Simulation summary

We ran DFT-PBE on PtPdSi2 (Pmn21) (+2% uniaxial strain along [010]) and found that its a is 3.528 Å, its b lattice parameter is 5.746 Å, its cell length c is 6.047 Å, its volumetric mass density is 9.691 g/cm³, its ⟨dNN⟩ is 2.453 Å and its d_min(Si–first shell) is 2.447 Å.